Computed values

We ran harmonic transition-state theory on optB88-vdW//rev-vdW-DF2 on the reaction Al(N(CH3)2)2* → Al(N(CH3)2)* + N(CH3)2* on Al-terminated NiAl(100) (remark: the same calculation in rev-vdW-DF2 missed its lab check on barriers) and found that its log10(k_f/s⁻¹) at 200 °C is 5.0, its log10(k_f/s⁻¹) at 300 °C is 6.5, its log10(k_f/s⁻¹) at 400 °C is 7.5 and its log10 k_b (s⁻¹ per site, unit coverages) at 300 °C is 4.8.
When interstitial H in amorphous In-Ga-Zn-O with an In:Ga:Zn atomic ratio of 1:2:1 (171-atom model no. 8, E_F = E_CBM, chemical potential from ½H2) is calculated with DD-PBE0 (remark: a learned potential made the glass; the activation energy is too high, to judge by measurements), the E_f + E_m (lowest formation energy, long-range migration barrier), q = +1 is 0.86 eV.
When an O atom (neighbours In at 2.14 Å (which has 4 O), In at 2.21 Å (6 O), Zn at 2.28 Å (4 O), In at 2.33 Å (5 O)) in amorphous In-Zn oxide (In:Zn = 5:1) (defect-free, quenched sample 7, rearranged to a lower form, 1 eV broadening, energy scale calibrated to ZnO's measured peak) is calculated with r2SCAN with half a core hole (remark: such values missed their lab check; a learned potential made the glass), the O K-edge onset energy (σ = 0.25 Mb) is 530.79 eV, the O K-edge XAS intensity-weighted average energy (IWAE, 528–548 eV) is 538.15 eV, the E_peak (O K-edge XAS, peak 1 of 3) is 533.5 eV, the position of the 2nd of 3 oxygen K-edge absorption peaks is 536.9 eV and the O K-edge XAS peak energy E_peak (3rd of 3) is 546.3 eV.
When the recoil ejection of SiF2 from the surface of siloxane-bridged (0001) face of α-quartz SiO2, starting bare, with an added HF loading of 4.9 per nm² (17.77 eV recoil of SiF2 as a whole along the outward surface normal, 2 Si-O bonds to the surface, Si 1.34 Å below the highest atom, 1.44 nm² cell, 0 K, single trajectory, departing fragment = kicked atoms plus any ligands still attached, minus any atoms that broke away) is calculated with r2SCAN molecular dynamics (remark: may be off, as the trajectory didn't conserve energy well), the F_restore on the departing fragment, t = 7.51 fs is 8.30 eV/Å, the F_restore on the departing fragment, t = 16.42 fs is 9.54 eV/Å, the F_restore on the departing fragment, t = 25.98 fs is 9.48 eV/Å, the F_restore on the departing fragment, t = 42.45 fs is 5.25 eV/Å, the F_restore on the departing fragment, t = 78.45 fs is -0.55 eV/Å and the F_restore on the departing fragment, t = 153.45 fs is -1.11 eV/Å.
When an H atom (neighbours Zn at 1.56 Å (which has 3 O), Zn at 1.75 Å (2 O); nearest O at 2.81 and 2.85 Å) at an O vacancy holding one H (charge 0; as H on metal; the missing O was bonded to 1 Ga and 3 Zn; nearest metals Zn at 1.5 Å, Zn at 1.9 Å, Zn at 2.3 Å, Ga at 2.5 Å and In at 3.6 Å) in a-In–Ga–Zn–O with cation ratio In:Ga:Zn = 1:3:6 is calculated with HSE06 on r2SCAN geometries (remark: a learned potential made the glass; it may ionize in a larger cell; this form is never the stable one in HSE06), the integrated s spin density within the atom's PAW sphere is 0.014 electrons.
We ran harmonic transition-state theory on rev-vdW-DF2 on the elementary step CH3Cl* + * → CH3* + Cl* on Cu(111) (remark: this method missed its lab check on barriers) and found that its log10(k_f/s⁻¹) at 200 °C is 5.9, its log10(k_f/s⁻¹) at 300 °C is 7.2, its log10(k_f/s⁻¹) at 400 °C is 8.2, its log10 k_b (s⁻¹ per site, unit coverages) at 300 °C is 0.8 and its common logarithm of the reaction probability per molecule striking the surface from the gas at 300 °C is -4.8.
When a Si atom (bonded to 4 O at 1.58 to 1.63 Å; 3.0 Å from the defect's centre; 2.9 Å into the amorphous SiO2 from the interface) at an O vacancy with added F (charge +1; 5.7 Å into the amorphous SiO2 from the interface) in a stack of bilayer of a-SiO2 on top of a-InGaZnO4 is calculated with PBEsol ΔSCF on HSE06 geometries (remark: atoms' shifts narrowly missed their lab check; one small model of the interface; the frozen core made Si's shifts 12% too large in test molecules), the E_B(Si 2p, with defect) − E_B(Si 2p, same atom without defect) is 0.21 eV, the initial-state contribution to the Si 2p core-level shift relative to the same atom without the defect is 0.24 eV and the screening part of the defect-induced Si 2p core-level shift (same atom, with vs. without the defect) is -0.03 eV.
When F_P in ordered Ga0.75Al0.25P (P-43m) (alloy with ordered site occupancies) is calculated with G0W0 from r2SCAN + r2SCAN relaxation energies (remark: not converged with the cell's size; not checked against measurements), the ε(0/+2) − E_v is 1.07 eV.
We ran r2SCAN on r2SCAN+rVV10 geometries on a (100)-oriented freestanding β-Ga2O3 (C2/m) film 6 cation layers thick (Miller indices referred to a 12.2 × 3.0 × 5.8 Å cell, 2×1 surface cell, 5 H2O adsorbed per 35 Å² cell on each surface) (remark: the same calculation in r2SCAN+rVV10 missed its lab check) and found that its γ_surf (mean of both faces, relative to the crystal and free H2O at 0 K) is -0.92 J/m² and its adsorption energy per H2O relative to the bare film (negative if favorable) is -0.703 eV.
When the fourth transition state in the aqueous cleavage of the Si-O bond of SiF3-OHf(OH)3 (a cluster model of a silicate of Hf) by water (3 further explicit waters, in pure water, associative path; at this point: H transfer) is calculated with B3LYP-D4/C-PCM, the Si(central)–O(leaving) bond length is 1.844 Å and the magnitude of the unstable-mode frequency is 534 cm^-1.
We ran PBEsol on HSE06 geometries on Os on Ga's site in zinc-blende GaAs (F-43m) (charge 0, spin 1/2, about C3v symmetry) (remark: sensitive to the k-mesh) and found that its N↑ − N↓ summed over all As atoms is 0.33 electrons, its N↑ − N↓ summed over all Ga atoms is 0.27 electrons and its N↑ − N↓ summed over all Os atoms is 0.40 electrons.
When the first transition state in the aqueous cleavage of the In-O bond of In(OH)2(H2O)-OSn(OH)3 (a cluster model of an oxide of In, Ga, Zn or Sn, such as IGZO or ITO) by H2O2 (keeping its O-O bond) (3 further explicit waters, etchant at 1 mol/L, a path on which the metal first binds the new group; at this point: In-O forms) is calculated with B3LYP-D4/C-PCM, the angle θ between the incipient bond and the bond to the leaving group (LG) is 86 degrees.